First-principles data

r2SCAN+rVV10 run on orthorhombic SmScS₃ (No. 63) finished: enthalpy of formation = -2.35 eV per atom
r2SCAN+U run on tetragonal ScCrF₅ (No. 129) finished: enthalpy of formation = -3.41 eV per atom
r2SCAN+rVV10 run on Sc2SnSiSe6 (C2/c) finished: enthalpy of formation = -1.22 eV per atom
r2SCAN+rVV10 run on rhombohedral FeCuAsI (No. 166) finished: enthalpy of formation = -0.03 eV per atom
r2SCAN+rVV10 run on trigonal Ti₃NbP₅ (No. 156) finished: enthalpy of formation = -1.11 eV per atom
r2SCAN+U+rVV10 run on monoclinic SnV₂O₅ (No. 15) finished: enthalpy of formation = -2.31 eV per atom
HSE06 run on NaBaTiTaO6 (F-43m) finished: enthalpy of formation = -2.96 eV per atom
r2SCAN run on triclinic CaCoCrWSe₆ (No. 1) finished: enthalpy of formation = -0.86 eV per atom
r2SCAN+rVV10 run on Ge2Te (Pmmn) finished: enthalpy of formation = 0.07 eV per atom
r2SCAN run on orthorhombic Mg₂VO₄ (No. 74) finished: enthalpy of formation = -2.87 eV per atom
r2SCAN+rVV10 run on trigonal AgGeIO₆ (No. 149) finished: enthalpy of formation = -0.79 eV per atom
r2SCAN run on monoclinic AuBO₂ (No. 4) finished: enthalpy of formation = -1.57 eV per atom